DFT results

At the HISS level, Y3AlO (Pm-3m) shows a bulk modulus K of 91 GPa.
At the MACE-MPA-0 (machine-learned potential) level, BiSbO3 (Pna2_1, no. 33) shows a bulk modulus K of 19 GPa.
At the PET-OMat-S (machine-learned potential) level, K4BeBi2 (R-3m, no. 166) shows a bulk modulus K of 12 GPa.
At the PET-OMAD-S (machine-learned potential) level, Al2SiSe (I-42d, no. 122) shows a bulk modulus K of 62 GPa.